Simulation summary

Calculations on WTa (Cmmm) with PBE (remark: doubtful: it includes the strain energy of another functional's geometry) yield a formation energy of -0.04 eV/atom.

With PBE+D3, we obtain for Cs3HBr2 (P-6m2) a calculated Eg^dir of 3.143 eV.

Calculations on a substitutional P impurity at the Te site (PTe) in Mo2SSe2Te (P3m1) (1 in 4) with optB86b-vdW (remark: doubtful: it includes the strain energy of another functional's geometry) yield a substitutional energy of 0.12 eV.

With PBE+U, we obtain for SrCaTi2O6 (I-42m) a calculated energy gap of 2.48 eV.